{"compound": "Sn5Sb6", "space_group": "R-3m", "method": "r²SCAN", "energy of formation [eV per atom]": 0.02}
{"compound": "NbV3O10", "space_group": "P4", "method": "r2SCAN+U", "energy of formation [eV per atom]": -2.47}
{"compound": "Co2P", "space_group": "Pnma", "method": "r²SCAN", "energy of formation [eV per atom]": -0.41, "experiment": "formation enthalpy = -45 kcal/mol (298 K)"}
{"compound": "NF3", "space_group": "R3c", "method": "r2SCAN+rVV10", "energy of formation [eV per atom]": -0.57}
{"compound": "Hf2Ti3NbC2N4", "space_group": "P-3m1", "method": "GGA-PBEsol", "energy of formation [eV per atom]": -1.52}
{"compound": "CaPr3Te4", "space_group": "Pm-3m", "method": "r2SCAN+rVV10", "energy of formation [eV per atom]": -1.74}
{"compound": "Pt6Sn2B", "space_group": "Fm-3m", "method": "r²SCAN", "energy of formation [eV per atom]": -0.24}
{"compound": "1T''-niobium ditelluride", "method": "r2SCAN+rVV10", "energy of formation [eV per atom]": -0.54}
{"compound": "Ca5Ge2N6", "space_group": "C2/m", "method": "r²SCAN", "energy of formation [eV per atom]": -0.92}
{"compound": "CdAs2Cl2", "space_group": "R-3m", "method": "r2SCAN+D4", "energy of formation [eV per atom]": -0.82}
{"compound": "barium iodide", "space_group": "Pa-3", "method": "HSE", "energy of formation [eV per atom]": -1.99, "experiment": "BaI2 (Pnma): formation enthalpy = -602 kJ/mol (298 K)"}
{"compound": "Sr6HoSc(BO3)6", "space_group": "R-3", "method": "r²SCAN", "energy of formation [eV per atom]": -3.20}
{"compound": "Ba2CeTcO6", "space_group": "Fm-3m", "method": "GGA-PBEsol", "energy of formation [eV per atom]": -2.71}
{"compound": "rock-salt vanadium monohydride", "method": "r²SCAN", "energy of formation [eV per atom]": -0.19}
{"compound": "Hf2AsTe2", "space_group": "R-3m", "method": "r2SCAN+rVV10", "energy of formation [eV per atom]": -1.06}
{"compound": "Fe7Ge3S13", "space_group": "Cc", "method": "r²SCAN", "energy of formation [eV per atom]": -0.36}